Computed values

r2SCAN+rVV10 gives a single Pt atom on unsupported pristine trigonal-prismatic (1H) monolayer WSe2 at 4% equibiaxial tensile strain (at its final position after adsorption) (remark: this method missed its lab check) a distance from the sheet's mid-plane of 2.68 Å.
r2SCAN+rVV10 gives single Ca atom on freestanding pristine monolayer 1T-ZrS2 (at its final position after adsorption) (remark: this method missed its lab check) a distance from the sheet's mid-plane of 3.01 Å.
r2SCAN+rVV10 gives one Br atom on free-standing graphene with a divacancy rebuilt as three pentagons and three heptagons (TS geometry for crossing the membrane) (remark: bonds of the sheet break open) a distance from the sheet's mid-plane of 0.08 Å, a Bader charge of Br of 0.56 e, a magnetic moment in the PAW sphere of Br of 0.02 μB, a shortest distance from the guest Br to the sheet's C of 1.91 Å, a largest displacement of an atom of the sheet of 1.09 Å and a net spin moment of 1 μB.
r2SCAN+rVV10 gives one argon atom on suspended defect-free monolayer 1H-WSe2 (TS geometry for crossing the membrane) (remark: bonds of the sheet break open; new bonds form within the sheet) a distance from the sheet's mid-plane of 1.06 Å, a Bader charge of Ar of -0.08 e, a shortest distance from the guest Ar to the sheet's W of 2.37 Å, a widening of the opening (mean in-plane move of the nearest atoms away from the guest) of 1.59 Å, a largest displacement of an atom of the sheet of 1.62 Å and a deformation energy of the sheet of 7.37 eV.
r2SCAN+rVV10 predicts that one Ga adatom on free-standing monolayer 1H-MoS2 with one Mo replaced by Re (at its final position after adsorption) (remark: this method missed its lab check) has a distance from the sheet's mid-plane of 3.39 Å.
r2SCAN+rVV10 predicts that one Cl atom on free-standing graphene with a two-atom vacancy (TS geometry for crossing the membrane) (remark: bonds of the sheet break open) has a distance from the sheet's mid-plane of 0.56 Å, a Bader charge of Cl of 0.11 e, a magnetic moment in the PAW sphere of Cl of 0.02 μB, a shortest distance from the guest Cl to the sheet's C of 1.73 Å, a largest displacement of an atom of the sheet of 0.60 Å and a deformation energy of the sheet of 2.66 eV.
r2SCAN+rVV10 predicts that one Mg atom on free-standing monolayer 1H-WSe2 with two neighbouring empty Se columns (at the transition state for passing through) has a distance from the sheet's mid-plane of 3.62 Å, a Bader charge of Mg of 0.96 e, a Hirshfeld moment of Mg of 0.73 μB, a net spin moment of 0.0 μB, a shortest Mg-Se distance of 2.60 Å and a deformation energy of the sheet of 0.56 eV.
r2SCAN+rVV10 gives a single Na adatom on freestanding graphene with one C vacancy, lattice expanded 4% in both in-plane directions (saddle-point geometry for through-sheet diffusion) a distance from the sheet's mid-plane of 0.01 Å, a Bader charge of Na of 0.80 e, a Hirshfeld moment of Na of 0.09 μB, a net spin moment of 1 μB, a shortest Na-C distance of 1.95 Å and a deformation energy of the sheet of 1.81 eV.
r2SCAN+rVV10 gives one N atom on free-standing monolayer h-BN with a six-atom hole (one ring) whose 6 rim atoms each carry one H (where it lands) a distance from the sheet's mid-plane of 1.49 Å, a Bader charge of N of -0.64 e, a magnetic moment in the PAW sphere of N of 0.66 μB, a shortest distance from the guest N to the sheet's N of 1.51 Å, a shortest distance from the guest N to the sheet's B of 1.51 Å and a largest displacement of an atom of the sheet of 0.74 Å.
r2SCAN+rVV10 gives one Y adatom on free-standing monolayer 1H-MoS2 with one Mo replaced by Re (saddle-point geometry for through-sheet diffusion) a distance from the sheet's mid-plane of 0.59 Å, a Bader charge of Y of 1.69 e, a Hirshfeld moment of Y of 0.00 μB, a net spin moment of 0.0 μB, a shortest Y-S distance of 2.43 Å and a shortest Y-Re distance of 2.59 Å.
r2SCAN+rVV10 gives one C atom on free-standing graphene with a Stone-Wales defect (where it lands) (remark: bonds of the sheet break open) a distance from the sheet's mid-plane of 1.31 Å, a Bader charge of C of -0.12 e, a magnetic moment in the PAW sphere of C of 0.12 μB, a shortest distance from the guest C to the sheet's C of 1.39 Å, a largest displacement of an atom of the sheet of 0.97 Å and a net spin moment of 0.00 μB.
r2SCAN+rVV10 predicts that one Si atom on free-standing graphene with a six-atom hole (one ring) whose 6 rim atoms each carry one F (at the transition state for passing through) has a distance from the sheet's mid-plane of 1.54 Å, a Bader charge of Si of 1.61 e, a magnetic moment in the PAW sphere of Si of 0.00 μB, a shortest distance from the guest Si to the sheet's C of 1.87 Å, a shortest distance from the guest Si to the sheet's F of 1.91 Å and a largest displacement of an atom of the sheet of 0.89 Å.